Task: estimate the MS0 result for rhombohedral ScInCO (R-3m, No. 166) (remark: doubtful: it includes the strain energy of another functional's geometry).
Answer: enthalpy of formation -1.16 eV/atom

Q: What does r²SCAN give for rhombohedral Ta$_{2}$CSe$_{2}$ (R-3m, No. 166) (remark: doubtful: it includes the strain energy of another functional's geometry)?
A: The enthalpy of formation is -0.92 eV/atom.